When NiAl (Pm-3m) is measured, the bulk modulus is 166 GPa. Within PET-OMAD-S (machine-learned potential), NiAl (R-3m) is found to have a bulk modulus of 156 GPa.